First-principles data

Compound & Symmetry & System & Theory & Remark & Result \\
\hline
BaNiS$_{2}$ & P4/nmm & - & DFT-PBE & - & density of electronic states g(E) within roughly 0.2 eV on either side of the Fermi level 0.444 states/eV per atom \\
InBPAs & P3m1 & - & vdW-DF-C09 & - & density of electronic states g(E) within roughly 0.2 eV on either side of the Fermi level 0.062 states/eV per atom \\
CeLaTe6 & Amm2 & sheet, 1 layer & DFT (LDA) & doubtful & density of electronic states g(E) within roughly 0.2 eV on either side of the Fermi level 0.782 states/eV per atom; electron spin polarization in an energy window around E$_{F}$ 58.85 % \\
ordered CuIn$_{0.5}$Al$_{1.5}$ & Fmm2 & (110)-oriented surface, 6.6 Å slab & DFT-PBE & doubtful & density of electronic states g(E) within roughly 0.2 eV on either side of the Fermi level 0.316 states/eV per atom \\
ScTaGe4 & F222 & - & DFT-PBE & - & density of electronic states g(E) within roughly 0.2 eV on either side of the Fermi level 0.368 states/eV per atom \\
Mn & Fm-3m & (111) surface, 10.1 Å film & DFT-PBE & doubtful & density of electronic states g(E) within roughly 0.2 eV on either side of the Fermi level 1.277 states/eV per atom \\
IrCuGe2 & Pnnm & - & rSCAN & - & density of electronic states g(E) within roughly 0.2 eV on either side of the Fermi level 0.333 states/eV per atom \\
LiAl3 & I4/mmm & (100) surface, 8.1 Å film & DFT-PBE & - & density of electronic states g(E) within roughly 0.2 eV on either side of the Fermi level 0.381 states/eV per atom \\